We ran r2SCAN on Mg$_2$Ge$_2$Sb$_3$P [C2] (remark: doubtful) and found that its effective mass of electrons is 0.11 mₑ.
We ran HISS+SOC on NaNbO$_2$ [P-6m2] and found that its effective mass of electrons is 0.91 mₑ.
We ran PBEsol on Rb$_2$CsNbO$_4$ [I-42m] (under +1.5% shear between [001] and [100]) and found that its effective mass of electrons is 0.52 mₑ.
We ran r²SCAN+D3(BJ) on C2HgN2Se2 [P21/c] (-3% uniaxial strain along [010], other dimensions held) and found that its effective mass of electrons is 0.97 mₑ.
When Cd$_3$Zn$_2$Se$_3$Te$_2$ [Cm] is calculated with r2SCAN, the effective mass of electrons is 0.10 mₑ.
When C6H5NO3 [P21/m] is calculated with rVV10, the effective mass of electrons is 2.44 mₑ.
When InSiGe$_2$C$_3$N [Pm] is calculated with r2SCAN, the effective mass of electrons is 0.35 mₑ.
We ran HSE06 on InHOSe [P2$_1$/m] and found that its effective mass of electrons is 0.21 mₑ.
When CoAg$_3$C$_6$N$_6$ [P-31m] is calculated with PBEsol, the effective mass of electrons is 1.45 mₑ.
When Lu2TaNbN4O2 [Pm] is calculated with PBEsol, the effective mass of electrons is 1.34 mₑ.
When Ge$_6$H$_{22}$N$_2$O$_6$P$_2$ [P2$_1$/c] is calculated with r²SCAN+rVV10, the effective mass of electrons is 0.96 mₑ.
When Mg$_2$Zn$_4$SeTe$_5$ [P3m1] is calculated with PBEsol, the effective mass of electrons is 0.13 mₑ.
When TiMnPtAl [F-43m] is calculated with r²SCAN+SOC, the effective mass of electrons is 1.04 mₑ.
When PbHfSiO$_5$ [C2/c] (at the lattice parameters of CaHfSiO$_5$) is calculated with HSE06 (remark: doubtful), the effective mass of electrons is 1.17 mₑ.
When C8H8I4 [P21/c] (+1% uniaxial strain along [010]) is calculated with rVV10, the effective mass of electrons is 1.82 mₑ.
We ran SCAN on KCdCO$_3$F [P-6m2] and found that its effective mass of electrons is 0.43 mₑ.